{"compound": "Co2O3Sr", "space_group": "Cmmm", "method": "DFT (LDA)", "remark": "doubtful", "largest local magnetic moment (spin contribution) [μB]": 1.399}